Computed values

MgSc₂SiN₄ in I4̄2m, on the lattice of MgGa2SiN4; DFT-PBEsol (remark: without LO-TO splitting); top zone-centre optical mode: 862 cm^-1
GeSi₅C₆ in C222, on the lattice of SnSi5C6; DFT (r2SCAN); mean NN distance: 1.925 Å; average Ge-site bond length (4 nearest neighbors): 1.998 Å
In2GeTe in I-42d; DFT-PBEsol; single-crystal elastic constant C44: 25.01 GPa; Poisson's ratio (Voigt–Reuss–Hill average): 0.302; longitudinal wave speed cL in a polycrystal: 3.485 km s⁻¹; polycrystalline transverse sound velocity: 1.855 km s⁻¹; Debye temperature ΘD from the average sound velocity: 193.9 K
NaAgAl₂S₄ in I4̄; DFT-PBEsol; min. optical phonon freq. at Γ (imag. as negative): 56.12 cm^-1